interstitial In near the interface of amorphous Al2O3 on amorphous InGaZn4O7, 6.4 Å into the amorphous InGaZn4O7 from interface 1, bonded to 5 O at charge +3; TASK (remark: one site in one model; shallow levels aren't counted; includes a wider rearrangement of the stack; the defect moves or rebonds away from this site); stable charge across the gap of amorphous InGaZn4O7 3 e
SiO2(101) (α-cristobalite, single SiOH: 4.9 nm⁻²), O atom (in C10H10O3Y; bonded to 2 O) of the adsorbed product of the step O-Y(C5H5)2* + O3 → O-Y(C5H5)(C5H5O3)* (earlier: YCp3 binds at O-H and loses Cp as CpH), adsorbed at an areal density of 0.61/nm²; r²SCAN ΔSCF on r²SCAN+rVV10 geometries (remark: not checked against measurements; the product may have lower forms; less sure, as electrons probably drifted into a level that the hole pulls down); core-level O 1s binding-energy shift (relative to O bonded to 2 O in gaseous O3) -7.39 eV; final-state (screening) part of the O 1s shift (relative to O bonded to 2 O in gaseous O3) -2.46 eV